Computed values

strontium platinum arsenide Sr2PtAs2 (C2/m) / r2SCAN+rVV10 / elastic constant (C11) 104 GPa / elastic constant (C12) 35.3 GPa / elastic constant (C13) 43.5 GPa / elastic constant (C22) 119 GPa / elastic constant (C23) 41.5 GPa / elastic constant (C33) 92.9 GPa
strontium nickel silicide SrNi5Si2 (Immm) / DFT-r2SCAN / elastic constant (C11) 173 GPa / elastic constant (C12) 85.6 GPa / elastic constant (C13) 67.2 GPa / elastic constant (C22) 263 GPa / elastic constant (C23) 59.3 GPa / elastic constant (C33) 183 GPa
strontium ruthenium rhodium silicide Sr2RuRh3Si4 (P-4m2) / DFT-r2SCAN / elastic constant (C11) 226 GPa / elastic constant (C12) 95.9 GPa / elastic constant (C13) 47.7 GPa / elastic constant (C33) 86.9 GPa / elastic constant (C44) 75.2 GPa / elastic constant (C66) 114 GPa
intermetallic MnFe3 (P6_3/mmc) / DFT-r2SCAN / elastic constant (C11) 210 GPa / elastic constant (C12) 141 GPa / elastic constant (C13) 68.3 GPa / elastic constant (C33) 297 GPa / elastic constant (C44) 50.7 GPa
Al2Ti8C3N3 (P-3m1) / DFT-r2SCAN / elastic constant (C11) 408 GPa / elastic constant (C12) 88.4 GPa / elastic constant (C13) 102 GPa / elastic constant (C33) 359 GPa / elastic constant (C44) 154 GPa / elastic constant (C14) 2.8 GPa
intermetallic FeIr2 (Cmcm) / DFT-r2SCAN / elastic constant (C44) 182 GPa / elastic constant (C55) 196 GPa / elastic constant (C66) 176 GPa
intermetallic SrMg2AuSn (I4mm) / DFT-r2SCAN / elastic constant (C11) 88.1 GPa / elastic constant (C12) 20.2 GPa / elastic constant (C13) 38.6 GPa / elastic constant (C33) 85.7 GPa / elastic constant (C44) 21.4 GPa / elastic constant (C66) 25.1 GPa
cobalt vanadium sulfide Co2VS3 (P2_1/m) / r2SCAN+rVV10 / elastic constant (C44) 46.6 GPa / elastic constant (C55) 32.4 GPa / elastic constant (C66) 21.3 GPa / elastic constant (C15) 11.7 GPa / elastic constant (C25) 5.9 GPa / elastic constant (C35) 38.7 GPa